Calculated properties

Crystal & Space group & Case & Functional & Remark & Result \\
\hline
Al$_3$Mn & No. 136 & (100)-oriented surface, film thickness 12.4 Å & r2SCAN & - & net magnetic moment μ 0.48 μB per atom \\
Y$_5$Ge$_3$ & No. 193 & arsenic-on-germanium substitution ($\mathrm{As_{Ge}}$), substituted fraction x = 1/12 & HSE06 & - & density of states within about 0.4 eV of the Fermi energy 0.436 states/eV per atom \\
CdPb$_2$O$_2$I$_2$ & No. 12 & freestanding sheet, 2L & r2SCAN+rVV10 & - & mean NN distance 2.460 Å; distance between the outermost atomic planes 11.60 Å; average interlayer spacing 7.077 Å \\
Pd$_4$LaSr$_3$As$_4$ & No. 12 & - & PBEsol & doubtful & density of states within about 0.4 eV of the Fermi energy 0.517 states/eV per atom; mixing enthalpy with respect to P63/mmc LaPdAs and P63/mmc SrPdAs -5.194 meV atom⁻¹ \\
Al$_3$NiPt$_2$ & No. 160 & - & PBEsol+DMFT & - & long-time d-shell moment in the paramagnet (maximum over sites) 0.144 μB; instantaneous d-shell moment (maximum over sites) 1.032 μB \\
Ti$_5$Ge$_3$ & No. 193 & gold-on-germanium substitution ($\mathrm{Au_{Ge}}$), substituted fraction x = 1/12 & HSE12s & - & density of states within about 0.4 eV of the Fermi energy 0.464 states/eV per atom \\
Sc5SnTe5 & C2/m & (100) surface, 6.1 Å film & MACE-MPA-0 (machine-learned potential) & - & surface energy 0.94 J/m² \\
WNb$_2$TaP$_4$ & No. 25 & hafnium-on-niobium substitution ($\mathrm{Hf_{Nb}}$) (site 2 of 2), substituted fraction x = 1/8 & r2SCAN & - & substitution energy -0.37 eV \\